DFT results

Within DFT-r2SCAN, Cs2Cd3Te4 [Ibam] is found to have a net moment of 0.00 μB per atom.